HSE06 gives PbFeNpO₆ [#163] a calculated electronic band gap of 2.0 eV.
r2SCAN+U gives CoPtSbO₆ [#102] a B0 of 230 GPa.
r2SCAN gives La₆CoZn₂ [#189] a real relative permittivity (n² − k²) at 633 nm of -14 and an imaginary part of the dielectric function at 633 nm of 24.
r2SCAN+rVV10 gives Sn₄TeSe₄ [#87] a volume-specific absorption cross-section σ_abs/V of a small sphere in H₂O (400–700 nm) of 10 μm²/μm³ and a volume-specific absorption cross-section σ_abs/V of a small sphere in H₂O (700–1350 nm) of 7.9 μm²/μm³.
r2SCAN predicts that Y2ScIn [P4/mmm] has an ε″ (interband, 0.5 eV) of 49, an ε″ (interband, 0.75 eV) of 37, an ε″ (interband, 1 eV) of 31, an ε″ (interband, 1.25 eV) of 35, an ε″ (interband, 1.5 eV) of 28 and an ε″ (interband, 2 eV) of 15.
r2SCAN gives Hf₄C₂BiS [#187] (remark: metallic, and in good metals electrons carry most of the heat) a ratio of bulk to shear moduli (K/G) of 1.79, a longitudinal wave velocity of 4.66 km s⁻¹, a sound velocity vT (shear mode) of 2.64 km s⁻¹, a Debye-averaged speed of sound of 2.93 km s⁻¹, a θ_Debye of 343 K and a minimum phonon thermal conductivity of 0.85 W m⁻¹ K⁻¹.
r2SCAN gives potarite (PdHg) [P4/mmm] a NN Pd–Hg separation of 2.86 angstrom.
r2SCAN+SOC predicts that BaAlNpO6 [P312] has a spin splitting of the valence band of 210 meV, a magnitude of the conduction-band spin splitting of 35 meV and a conduction-band spin-splitting constant α of 0.14 eV Å.
r2SCAN predicts that Y₂RhSi₃ [#69] has a CIELAB lightness L* of 73, a CIELAB red-green coordinate a* of 4, a yellowness (b*) of 2 and a C* value in CIELAB color space of 5.
r2SCAN gives Mg₄Pd₅Bi [#123] a B0 of 103 GPa.
r2SCAN gives ScTiCr₄ [#119] a magnetization M of 0.0 μB/atom.
r2SCAN gives Ru₂ZnSb [#225] a ⟨q_Bader⟩(Ru) of -0.50 e, a ⟨q_Bader⟩(Zn) of 0.48 e and a ⟨q_Bader⟩(Sb) of 0.51 e.